DFT results

## LaGaO<sub>3</sub> (lanthanum gallate) (space group Imma)
DFT-PBEsol results
maximum first-shell bond length around gallium: 1.983 Å

## Ga<sub>3</sub>P<sub>2</sub>N (space group Cmc2<sub>1</sub>), +1.6% uniaxial strain along [001]
DFT-PBEsol results
maximum first-shell bond length around gallium: 2.021 Å
avg. transverse strain ε<sub>T</sub>: -0.264 %

## GaInSc<sub>2</sub>Y<sub>4</sub>N<sub>8</sub> (space group Cm), -2.4% biaxial strain in the (001) plane
DFT-PBEsol results
maximum first-shell bond length around gallium: 2.226 Å
ε<sub>⊥</sub> (normal to the (001) plane): 1.464 %

## Al<sub>3</sub>GaIn<sub>2</sub>N<sub>6</sub> (space group Cm), -1.2% biaxial strain in the (001) plane
DFT-PBE results
maximum first-shell bond length around gallium: 2.038 Å
ε<sub>⊥</sub> (normal to the (001) plane): 0.920 %